Computed values

Crystal & Space group & System & Functional & Result \\
\hline
PtCuCaSi$_2$ & I$\bar{4}$m2 & (001) in-plane biaxial strain of +2.4%, no out-of-plane cell relaxation & r²SCAN & electronic density of states near the Fermi level (within about 0.2 eV) 0.420 states/eV per atom; elastic strain energy 14.00 meV atom⁻¹; average in-plane normal stress (+ tensile, − compressive) 5.303 GPa \\
Au$_4$Sc & I4/m & - & r²SCAN & electronic density of states near the Fermi level (within about 0.2 eV) 0.275 states/eV per atom \\